Task: estimate the r²SCAN result for a complex of H in an interstitial position and a Ga atom occupying an Al lattice site in alpha-alumina (spin-polarized, total moment 0 μB at charge state -1 and 1 μB at charge state -2) (remark: from an extrapolated curve; such barriers missed their lab check, and real ones can be far lower).
Answer: E_b,n (classical, CC diagram, q = -1 before capture) 0.36 eV and nonradiative electron capture barrier in the Marcus approximation, charge state -1 before capture 0.35 eV

Task: estimate the r²SCAN result for a complex of a P atom occupying a Si lattice site and a P atom occupying a C lattice site in 4H-silicon carbide (C_h–Si_k site pair, total magnetization 1 μ_B (q = +1) and 0 μ_B (q = 0)) (remark: one charge is never the lowest (negative U); from an extrapolated curve; such barriers missed their lab check, and real ones can be far lower).
Answer: classical hole capture barrier at charge 0 from the configuration coordinate diagram 0.66 eV

Task: estimate the HISS result for a complex of a N vacancy and a Ge atom occupying an Al lattice site in wurtzite aluminum nitride (spin-polarized, total moment 1 μB at charge state +1 and 0 μB at charge state 0) (remark: such barriers missed their lab check, and real ones can be far lower).
Answer: E_b,n (classical, CC diagram, q = +1 before capture) 0.94 eV and nonradiative electron capture barrier in the Marcus approximation, charge state +1 before capture 0.90 eV

Task: estimate the DD-r²SCAN result for a S atom occupying an O lattice site in cassiterite (tin dioxide) (spin-polarized, total moment 1 μB at charge state +1 and 0 μB at charge state 0) (remark: one charge is never the lowest (negative U); such barriers missed their lab check, and real ones can be far lower).
Answer: E_b,n (classical, CC diagram, q = +1 before capture) 0.68 eV, nonradiative electron capture barrier in the Marcus approximation, charge state +1 before capture 0.59 eV, classical hole capture barrier at charge 0 from the configuration coordinate diagram 0.20 eV and nonradiative hole capture barrier in the Marcus approximation, charge state 0 before capture 0.16 eV

Q: What does DD-r²SCAN give for a N atom occupying an O lattice site in cubic indium oxide (spin-polarized, total moment 1 μB at charge state 0 and 0 μB at charge state -1) (remark: such barriers missed their lab check, and real ones can be far lower)?
A: The E_b,n (classical, CC diagram, q = 0 before capture) is 0.01 eV and the nonradiative electron capture barrier in the Marcus approximation, charge state 0 before capture is 0.00 eV.

Q: What does DD-r²SCAN give for a complex of H in an interstitial position and a Hf vacancy in monoclinic hafnium oxide (P2_1/c) (spin-polarized, total moment 0 μB at charge state +1 and 1 μB at charge state 0, not the lowest-energy structure but a metastable one at charge state 0) (remark: a lower electronic state was found; the carrier changes its orbital on the way; one vibration describes it poorly; from an extrapolated curve; such barriers missed their lab check, and real ones can be far lower)?
A: The E_b,n (classical, CC diagram, q = +1 before capture) is 0.00 eV.

Q: What does DD-r²SCAN give for C on N's site next to a vacancy of N in beta-Si3N4 (P63/m) (on the N site with 3 Si neighbours at a mean 1.74 Å and the N site with 3 Si neighbours at a mean 1.74 Å, net spin 0 μB at charge -2 and 1 μB at charge -3) (remark: the pair isn't bound at some charges; such barriers missed their lab check, and real ones can be far lower)?
A: The E_b,n (classical, CC diagram, q = -2 before capture) is 0.00 eV and the nonradiative electron capture barrier in the Marcus approximation, charge state -2 before capture is 0.01 eV.

Q: What does HSE06 give for a complex of C in an interstitial position and a Sn substitutional in diamond cubic silicon (spin-polarized, total moment 0 μB at charge state 0 and 1 μB at charge state -1) (remark: such barriers missed their lab check, and real ones can be far lower)?
A: The E_b,n (classical, CC diagram, q = 0 before capture) is 0.00 eV, the nonradiative electron capture barrier in the Marcus approximation, charge state 0 before capture is 0.00 eV and the nonradiative hole capture barrier in the Marcus approximation, charge state -1 before capture is 2.44 eV.

Q: What does r²SCAN give for a Fe atom occupying a Ga lattice site in zinc-blende gallium arsenide (F-43m) (spin-polarized, total moment 5 μB at charge state 0 and 4 μB at charge state -1) (remark: such barriers missed their lab check, and real ones can be far lower)?
A: The E_b,n (classical, CC diagram, q = 0 before capture) is 0.59 eV, the nonradiative electron capture barrier in the Marcus approximation, charge state 0 before capture is 0.63 eV, the classical hole capture barrier at charge -1 from the configuration coordinate diagram is 0.75 eV and the nonradiative hole capture barrier in the Marcus approximation, charge state -1 before capture is 0.66 eV.

Q: What does HISS give for a Ga atom occupying a Mg lattice site in periclase (magnesium oxide) (spin-polarized, total moment 0 μB at charge state +1 and 1 μB at charge state 0) (remark: one charge is never the lowest (negative U); from an extrapolated curve; such barriers missed their lab check, and real ones can be far lower)?
A: The E_b,n (classical, CC diagram, q = +1 before capture) is 0.11 eV and the nonradiative electron capture barrier in the Marcus approximation, charge state +1 before capture is 0.12 eV.

Task: estimate the r²SCAN result for Co on La's site in hexagonal La2O3 (P-3m1) (net spin 3 μB at charge -1 and 2 μB at charge -2, in a metastable form at charge -2) (remark: it has rearranged away from the named sites; the carrier changes its orbital on the way; a real capture probably passes through an excited state; one vibration describes it poorly; from an extrapolated curve; such barriers missed their lab check, and real ones can be far lower).
Answer: E_b,n (classical, CC diagram, q = -1 before capture) 0.05 eV and nonradiative electron capture barrier in the Marcus approximation, charge state -1 before capture 0.03 eV

Task: estimate the DD-r²SCAN result for an Ir atom occupying a Zr lattice site in monoclinic zirconia (spin-polarized, total moment 2 μB at charge state +1 and 1 μB at charge state 0) (remark: the spin is unsure; the host also self-traps holes; from an extrapolated curve; such barriers missed their lab check, and real ones can be far lower).
Answer: classical hole capture barrier at charge 0 from the configuration coordinate diagram 0.48 eV

Q: What does HSE06 give for a complex of a Zr vacancy and an O vacancy in ordered Hf0.5Zr0.5O2 (Pc) (O site, CN = 1 Hf + 2 Zr, ⟨d⟩ = 2.11 Å, M = 1 μB (q = +1) and 0 μB (q = 0), metastable geometry for q = +1) (remark: the carrier changes its orbital on the way; such barriers missed their lab check, and real ones can be far lower)?
A: The E_b,n (classical, CC diagram, q = +1 before capture) is 1.72 eV and the nonradiative electron capture barrier in the Marcus approximation, charge state +1 before capture is 2.29 eV.

Q: What does HSE06 give for a complex of a F atom occupying an O lattice site and a C atom occupying a Si lattice site in α-quartz silica (P3_221) (spin-polarized, total moment 0 μB at charge state +1 and 1 μB at charge state 0, not the lowest-energy structure but a metastable one at charge state 0) (remark: such barriers missed their lab check, and real ones can be far lower)?
A: The classical hole capture barrier at charge 0 from the configuration coordinate diagram is 0.91 eV and the nonradiative hole capture barrier in the Marcus approximation, charge state 0 before capture is 0.92 eV.

Task: estimate the HISS result for a complex of a C substitutional and an As substitutional in diamond-cubic germanium (Fd-3m) (spin-polarized, total moment 1 μB at charge state 0 and 0 μB at charge state -1) (remark: the pair isn't bound at some charges; from an extrapolated curve; such barriers missed their lab check, and real ones can be far lower).
Answer: classical hole capture barrier at charge -1 from the configuration coordinate diagram 1.15 eV

Q: What does HSE06 give for Au on Ti's site in rutile TiO2 (P42/mnm) (net spin 0 μB at charge -1 and 1 μB at charge -2) (remark: depends on the cell's size; a lower state was found; from an extrapolated curve; such barriers missed their lab check, and real ones can be far lower)?
A: The E_b,n (classical, CC diagram, q = -1 before capture) is 0.00 eV.